Simulation summary

[r²SCAN] Ba₂CeOsO₆ [Fm-3m]: rigidity modulus = 60 GPa, modulus of elasticity in tension = 159 GPa
[r²SCAN] Cs₄WAs₂Se₂ [Ccc2]: computed Eg (direct) = 1.28 eV
[r²SCAN] Tm3BO6 [Cmc21], (021) surface: surface energy per unit area = 1.10 J/m2
[HSE06] Zn₃SeS₂ [Cc]: atomic volume = 21.0 Å³/atom
[r²SCAN] TaCuGa₂ [P4/mmm], (212) facet: surface energy per unit area = 1.77 J/m2
[HSE06] indium phosphate (InPO₄) [Pnma]: ΔHf = -2.12 eV atom⁻¹
[r²SCAN] KLaNb₄O₁₂ [Pmn2₁]: separation between the self-trapped electron level and the bottom of the conduction band = 0.69 eV, self-trapping energy of the electron polaron = 0.08 eV
[r²SCAN] SiC [Pbam]: ΔHf = -0.24 eV atom⁻¹ [expt.: SiC (cubic, beta, F-43m): formation enthalpy -65.3 kJ/mol (298.15 K)]